Simulation summary

BiMn$_{2}$ScO$_{6}$ [#146]
functional: CHGNet 0.3.0 (machine-learned potential)
bulk modulus B$_{0}$: 114 GPa

Al$_{3}$RhN [#221], same cell size and shape as Fe$_{3}$RhN
functional: LDA
bulk modulus B$_{0}$: 340 GPa

Pb$_{5}$STe$_{4}$ [#139]
functional: PET-MAD-S 1.6 (machine-learned potential)
bulk modulus B$_{0}$: 40 GPa

B2 ScCd [Pm-3m]
functional: PBEsol
bulk modulus B$_{0}$: 78 GPa